With PET-OMAD-S (machine-learned potential), we obtain for In2Ga2PAs3 in F-43m an incompressibility of 60 GPa.

With SevenNet-0 (machine-learned potential), we obtain for Sn2Ge3C in Cm (remark: doubtful: it relaxed to a cell whose proportions differ from the given one's by over 8%) an incompressibility of 58 GPa.

Calculations on monoclinic NiPd5In4 in C2/m (keeping the NiAu5In4 lattice) with PET-OMat-S (machine-learned potential) yield an incompressibility of 56 GPa.

Calculations on hexagonal Co7Ge3Si in P-6m2 with SevenNet-l3i5 (machine-learned potential) yield an incompressibility of 168 GPa.

With PET-OMat-S (machine-learned potential), we obtain for monoclinic CdZn3SSe3 in Cm an incompressibility of 55 GPa.

Calculations on tetragonal BaLi2O2 in I41/amd with rigid-ion Morse (force field) yield an incompressibility of 49 GPa.

With MACE-MPA-0 (machine-learned potential), we obtain for trigonal TiCo2NiSi5 in P3m1 an incompressibility of 168 GPa.

Calculations on tetragonal Mn4Co3Ni in P4/mmm with DFT (LDA) yield an incompressibility of 223 GPa.